Simulation summary

Na$_2$Tl$_2$OBr$_2$ in I4/mmm, no. 139 by r²SCAN+rVV10 → E$_{exf}$ per unit area 11.3 meV Å⁻², energy of exfoliation 36 meV atom⁻¹, exfoliation energy from a more stable stacking 19.3 meV Å⁻²
MgZn$_2$N$_2$ in P-3m1, no. 164, nitrogen-site carbon, chemical potential limit: equilibrium with host decomposition phases by r²SCAN with HSE06 band edges (remark: further charges may be stable) → defect formation energy of the -1 charge state for E$_F$ at the valence band edge 4.88 eV
(110)-oriented CuPdOSe surface in P4/nmm, no. 129, top layer half a layer of Pd, then CuOSe by DFT-r2SCAN → work function 4.80 eV
zircon-type ZrSiO$_4$, defect pair of silicon-site phosphorus and oxygen-site nitrogen by DFT-r2SCAN (remark: the host may rearrange around N_O–P_Si(+3)) → (+3/+2) defect level above the top of the valence band -0.25 eV
(011)-oriented LaGaOS$_2$ surface in Pbcm, no. 57, top layer GaS, then La, from the bulk band edges by DFT-HSE06 → conduction band minimum below the vacuum level 2.70 eV
SnS$_{1-x}$Te$_x$ (x = 0.625) in Pnma, no. 62, statistically disordered mixed crystal by r²SCAN+rVV10 → E$_f$ -0.34 eV per atom
C in Fd-3m, no. 227, defect pair of a carbon interstitial and substitutional arsenic by DFT-HSE06 (remark: another spin is within 0.1 eV) → defect magnetic moment μ in the q = +1 state 0 Bohr magnetons
ordered TiGe$_{1.5}$Si$_{0.5}$ in C222$_1$, no. 20, dilute silicon-site boron by DFT-r2SCAN → solution energy referenced to the solute chemical potential at saturation 2.55 eV, ΔV on adding the solute -5.8 Å³ per solute atom
Ge(SeO$_3$)$_2$ in P2$_1$/c, no. 14, oxygen interstitial by DD-RSH-CAM → (+1/0) defect level above the top of the valence band 1.08 eV, (+1/0) defect level below the bottom of the conduction band 6.73 eV, (0/−2) defect level above the top of the valence band 5.53 eV, (0/−2) defect level below the bottom of the conduction band 2.28 eV
(102)-oriented Ba$_2$LaCu$_2$TaO$_8$ surface in P4/mmm, no. 123, top layer half a layer of LaO, then O by DFT-r2SCAN → local moment on the copper atoms nearest the surface 0.20 Bohr magnetons
PtS$_2$ in R-3m, no. 166, sulfur-site fluorine by r²SCAN+rVV10 with HSE06 band edges → (+1/0) defect level above the top of the valence band 1.00 eV, (+1/0) defect level below the bottom of the conduction band 0.76 eV, (0/−1) defect level above the top of the valence band 1.47 eV, (0/−1) defect level below the bottom of the conduction band 0.29 eV
kotoite (Mg$_3$(BO$_3$)$_2$), oxygen-site chlorine, 8h position, fractional coordinates 0.2, 0.7, 0.36, optimal growth conditions for forming this defect by r²SCAN with HSE06 band edges → defect formation energy E^f for a mid-gap Fermi level 2.47 eV
(113)-oriented In$_2$SnBi$_2$ surface in C2/m, no. 12, top layer In (out of InBi), then Bi (out of InBi) and In by r²SCAN+rVV10 → surface energy per unit area 0.49 J/m2
(001)-oriented SrCaCuGeSi$_2$ surface in Fmmm, no. 69, top layer half a layer of Ca, then Ge by DFT-r2SCAN → Δz of surface Ca (positive away from the slab center) -0.32 Å
wurtzite GaN in P63mc, Sn on Ga's site next to interstitial H by DFT-r2SCAN → association energy (energy cost of separating the pair) for (Sn$_{\mathrm{Ga}}$–H$_{\mathrm{i}}$)[+2] from Sn$_{\mathrm{Ga}}$[+1] + H$_{\mathrm{i}}$[+1] -0.48 eV, association energy (energy cost of separating the pair) for (Sn$_{\mathrm{Ga}}$–H$_{\mathrm{i}}$)[0] from Sn$_{\mathrm{Ga}}$[+1] + H$_{\mathrm{i}}$[−1] 0.97 eV
MnFe4Si3 in Amm2, (010) surface, ending in 2 Si over 2 Fe by DFT-r2SCAN → work function 4.82 eV